Within HSE06 hybrid DFT, Si_C near the 4H-SiC(1-100)/SiO₂ interface (4-fold Si-coordinated site in 4H-SiC, 5.6 Å away from interface 1) (remark: one site in one model; this method missed its lab check) is found to have an effective correlation energy U_eff at charge state +1 of 0.49 eV.